Computed values

| crystal | system | theory | remark | energy of mixing from In2TeSe and In2TeS as such sheets [meV/atom] |
|---|---|---|---|---|
| In8Te4SeS3 | atomically thin sheet | DFT (PBEsol) | doubtful: the cell and its end members may not have kept one structure | -0.379 |